Simulation summary

Compound & Case & Theory & Remark & Result \\
\hline
Si$_2$N$_2$O/Si(001) stack & O atom (bonded to 2 Si at 1.59 to 1.62 Å with an angle of 132°; 4.7 Å into the amorphous Si2N2O from the interface) in a stack & HSE06 ΔSCF & atoms' shifts narrowly missed their lab check; one small model of the interface & core-level O 1s binding-energy shift (relative to the mean line inside the amorphous Si2N2O) -0.01 eV \\
amorphous oxide with a metal composition of In:Ga:Zn = 1:1:2 & hydroxyl's O at interstitial H (charge +1) & LAK ΔSCF on r2SCAN geometries & a learned potential made the glass; without the cell's charged background, about 0.2 eV higher per unit of positive charge; some sites include a lasting rearrangement of the glass & core-level O 1s binding-energy shift (relative to its element's mean in the defect-free film, mean over 23 sites) 1.74 eV; core-level O 1s binding-energy shift (relative to its element's mean in the defect-free film, lowest of 23 sites) 0.96 eV; core-level O 1s binding-energy shift (relative to its element's mean in the defect-free film, highest of 23 sites) 2.43 eV; core-level O 1s binding-energy shift (relative to its element's mean in the defect-free film, mean over the 4 sites where it's bonded to 1 Ga and 1 Zn) 1.94 eV; core-level O 1s binding-energy shift (relative to its element's mean in the defect-free film, mean over the 5 sites where it's bonded to 2 In and 1 Zn) 1.63 eV; core-level O 1s binding-energy shift (relative to its element's mean in the defect-free film, mean over the 6 sites where it's bonded to 1 In and 2 Zn) 1.75 eV \\
β-Si3N4(0001) with 6.0 NH2 and 6.0 NH per nm² & O atom (bonded to N of the surface; accepting 2 H bonds from N) of adsorbed atomic O, coverage 0.67 per nm² & r2SCAN ΔSCF on r2SCAN+rVV10 geometries & not checked against measurements; at best metastable, as a reacted form is lower & core-level O 1s binding-energy shift (relative to O bonded to 2 H in gaseous H2O) -5.36 eV; initial-state part of the O 1s shift (relative to O bonded to 2 H in gaseous H2O) -2.16 eV; final-state (screening) part of the O 1s shift (relative to O bonded to 2 H in gaseous H2O) -3.20 eV \\
InGaZnO$_4$ in a low-density amorphous state at 5.53 g/cm³ & O atom (neighbours Ga at 1.85 Å (which has 4 O), In at 2.11 Å (4 O), In at 2.12 Å (5 O); 3.86 Å from the defect) at an O vacancy holding one H (charge +1; as H on metal; the missing O was bonded to 2 In and 1 Ga; nearest metals In at 2.0 Å, In at 2.2 Å, Ga at 2.9 Å, Ga at 3.1 Å and Zn at 3.2 Å) & LAK ΔSCF on r2SCAN geometries & not checked against measurements; a learned potential made the glass; without the cell's charged background, about 0.2 eV higher per unit of positive charge & core-level O 1s binding-energy shift (relative to its element's mean in the defect-free film) 0.11 eV \\
amorphous oxide with a metal composition of In:Ga:Zn = 1:3:2 & O atom (neighbours Ga at 1.85 Å (which has 4 O), Zn at 1.99 Å (4 O), In at 2.10 Å (5 O); 2.66 Å from the defect) at an O vacancy (charge 0; the missing O was bonded to 1 In, 1 Ga and 2 Zn; nearest metals Ga at 1.5 Å, Zn at 1.5 Å, Zn at 2.3 Å, In at 2.7 Å and Ga at 3.4 Å) & r2SCAN ΔSCF & not checked against measurements; a learned potential made the glass & core-level O 1s binding-energy shift (relative to its element's mean in the defect-free film) -0.11 eV \\
baddeleyite (zirconia) & Sn at the Zr position, charge 0, atom: O with 1 Sn at 2.10 Å and 3 Zr at 2.20 to 2.33 Å, 2.1 Å from the defect & HSE06 ΔSCF on r2SCAN geometries & such values missed their lab check & core-level O 1s binding-energy shift (relative to the same site in the perfect crystal) 0.11 eV; core-level O 1s binding-energy shift (relative to the mean over O's sites in the perfect crystal) 0.36 eV \\
α-cristobalite SiO$_2$(101) slab with single (Q3) silanols at a coverage of 4.9 nm⁻² & O atom (in Cl3H2HfO3Sn; bonded to Sn and Hf; accepting an H bond from O) of the adsorbed product of the step Sn-O-H* + HfCl4 → Sn-O-HfCl3* + HCl (earlier: SnCl4 binds at O-H and loses Cl as HCl, then H2O replaces the grafted group's Cl with OH, releasing HCl (three times)), θ = 0.61 nm⁻² & PBEsol ΔSCF on r2SCAN+rVV10 geometries & not checked against measurements; the product may have lower forms & core-level O 1s binding-energy shift (relative to O bonded to 2 H in gaseous H2O) -3.08 eV \\
amorphous Al$_2$O$_3$ with 7.2 OH groups/nm² & O atom (in a molecule with no bond to the surface; bonded to H and C; donating an H bond to O) of intact adsorbed CF3COOH, θ = 0.90 nm⁻² & r2SCAN ΔSCF on r2SCAN+rVV10 geometries & not checked against measurements; one small patch, and a learned potential made the glass; the surface is metastable, as it has a lower form; at best metastable, as a reacted form is lower & core-level O 1s binding-energy shift (relative to O bonded to H and C in gaseous CF3COOH) -2.83 eV; initial-state part of the O 1s shift (relative to O bonded to H and C in gaseous CF3COOH) -1.33 eV; final-state (screening) part of the O 1s shift (relative to O bonded to H and C in gaseous CF3COOH) -1.50 eV \\
SiO2 on Si(001) & O atom (bonded to 1 Si at 1.55 Å; 2.9 Å from the defect's centre; 3.7 Å into the amorphous SiO2 from the interface) at a Si dangling bond (backed by three O) with added O (charge -1; 3.0 Å into the amorphous SiO2 from the interface) in a stack & PBEsol ΔSCF on HSE06 geometries & atoms' shifts narrowly missed their lab check; one small model of the interface; a bond of the stack has broken & core-level O 1s binding-energy shift (relative to the same atom without the defect) -3.86 eV; initial-state part of the O 1s shift (relative to the same atom without the defect) -3.05 eV; final-state (screening) part of the O 1s shift (relative to the same atom without the defect) -0.81 eV \\
amorphous In-Zn oxide (In:Zn = 1:2) & O atom (neighbours In at 2.06 Å (which has 3 O), In at 2.19 Å (6 O), In at 2.20 Å (6 O); 1.71 Å from the defect) at an O vacancy holding two H (charge 0; as two H on metals; the missing O was bonded to 4 In; nearest metals In at 2.3 Å, In at 2.6 Å, In at 2.6 Å, In at 2.8 Å and Zn at 3.0 Å) & HSE06 ΔSCF on r2SCAN geometries & not checked against measurements; a learned potential made the glass & core-level O 1s binding-energy shift (relative to its element's mean in the defect-free film) -0.50 eV \\
amorphous Al$_2$O$_3$/amorphous InGa$_3$Zn$_2$O$_8$ heterostructure & O atom (bonded to 2 Ga at 1.88 to 2.13 Å, 1 Al at 1.94 Å and 1 In at 2.42 Å; 2.8 Å from the defect's centre; 0.2 Å into the amorphous InGa3Zn2O8 from the interface) at an O vacancy with added Cl (charge +1; 0.8 Å into the amorphous InGa3Zn2O8 from the interface) in a stack & r2SCAN ΔSCF on HSE06 geometries & atoms' shifts narrowly missed their lab check; one small model of the interface & core-level O 1s binding-energy shift (relative to the same atom without the defect) 0.54 eV \\
amorphous oxide with a metal composition of In:Ga:Zn = 4:1:1 & O atom (neighbours Zn at 1.98 Å (which has 5 O), In at 2.13 Å (4 O), In at 2.16 Å (6 O), In at 2.22 Å (6 O); 2.96 Å from the defect) at an O vacancy (charge 0; the missing O was bonded to 2 In, 1 Ga and 1 Zn; nearest metals Ga at 1.3 Å, In at 2.0 Å, In at 2.4 Å, Zn at 2.5 Å and In at 3.5 Å) & LAK ΔSCF on r2SCAN geometries & not checked against measurements; a learned potential made the glass & core-level O 1s binding-energy shift (relative to its element's mean in the defect-free film) 0.05 eV \\